Computed values

Q: What does r²SCAN with HSE06 band edges give for Nb on Hf's site in HfO2 in P42/nmc (remark: such peaks were too low in GaN; this method missed its lab check on levels)?
A: The peak photon energy emitted if hole capture by the 0 charge state is radiative is 3.08 eV.